DFT results

crystal & symmetry & system & functional & remark & result \\
\hline
ZnGeS₃ & R3̄, rhombohedral & - & rev-vdW-DF2 & - & cell volume per atom 19.3 Å^3/atom \\
Mg₂ScNi₉ & R3̄m, rhombohedral & cadmium substituting for magnesium (Cd_Mg), 1 in 6 & LDA & - & DOS within ~0.4 eV of E_F 1.103 states/eV per atom; spin polarisation of the electronic states near the Fermi level -8.30 %; total spin magnetic moment of the cell 2.853 μ_B; maximum local spin moment 0.126 μ_B \\
(101̄0)-oriented SrTe surface & P6₃/mmc, hexagonal & 8.0 Å film & HSE & - & mean NN distance 3.256 Å; separation of the film's two opposite outermost atomic planes 6.276 Å; minimum distance between any two atoms 3.230 Å \\
TlCuHfS3 & Cmcm & - & sX-LDA & - & calculated band-gap energy 1.48 eV \\
Mo₃VSeTe₇ & P3m1, trigonal & bromine substituting for tellurium (Br_Te) (site 6 of 7), 1 in 21 & SevenNet-0 (machine-learned potential) & doubtful: it includes the strain energy of another functional's geometry & ΔE_sub -0.27 eV \\
HfPdCu & P4/nmm & neutral H interstitial, 24-atom cell & r²SCAN+D3(BJ)-ATM & - & DOS within ~0.4 eV of E_F 0.278 states/eV per atom \\
RbFeO6I & P312 & - & vdW-DF-cx & doubtful: it includes the strain energy of another functional's geometry & enthalpy of formation -0.91 eV per atom \\
Rh3Cu & I4/mmm & Ag substituting for Cu, 25% Ag & GGA-PBEsol & - & DOS within ~0.4 eV of E_F 1.494 states/eV per atom \\
Ba₂NH & R3m, rhombohedral & carbon substituting for nitrogen (C_N), 1 in 7 & GGA-PBEsol & - & total spin magnetic moment of the cell 0.999 μ_B; maximum local spin moment 0.320 μ_B \\
PbSn₄STe₄ & I4/mmm, tetragonal & - & rev-vdW-DF2 & - & c33 106.4 GPa; c44 11.49 GPa; Poisson's ratio (Voigt–Reuss–Hill average) 0.261 \\
(0001)-oriented Au₃Sn₃Bi surface & R3̄, rhombohedral & 12.1 Å film & HSE & doubtful: it includes the strain energy of another functional's geometry & surface energy σ 0.38 J/m² \\
(010)-oriented MgZn₂O₃ surface & Cc, monoclinic & 4.8 Å film & HSE & - & surface energy σ 1.23 J/m² \\
Sc4InGa3N8 & P3m1 & neutral N vacancy (site 8 of 8), 48-atom cell, from the pure elements & r²SCAN & - & defect formation enthalpy ΔH_f 3.47 eV \\
SrAu2AgAl2 & - & (11-20) film, about 9 Å thick, with Li for the outermost Ag & HSE & - & calculated band-gap energy 0.00 eV \\
(010)-oriented HgZn₄S₂Te₃ surface & Cm, monoclinic & 4.1 Å film & LDA & - & electron affinity (EA) 3.16 eV \\
(101̄0)-oriented WPt₅ surface & R32, rhombohedral & 6.9 Å film & HSE & - & vacuum work function 5.13 eV \\